First-principles data

Calculations on an In atom (bonded to 5 O and 1 H; to 6 O without the defect; 1.86 Å from the defect) at an O vacancy holding one H (charge -1; as H on metal; the missing O was bonded to 1 In and 2 Ga; nearest metals Ga at 1.3 Å, Ga at 1.8 Å, In at 2.4 Å, Ga at 3.1 Å and Ga at 3.6 Å) in amorphous In-Ga oxide (In:Ga = 1:5) with DFT (r2SCAN) (remark: not checked against measurements; a learned potential made the glass; the structure isn't a minimum in HSE06; it may ionize in a larger cell; metals trap two of the electrons, and in HSE06 such forms are almost never as stable as charge +1; without the cell's charged background, about 0.2 eV higher per unit of positive charge; with the core hole its sign may differ) yield an initial-state In 1s core-level binding energy shift relative to the In average in the defect-free film of -0.49 eV and an In 1s binding energy shift in the initial-state approximation, relative to the same atom without the defect of -0.35 eV.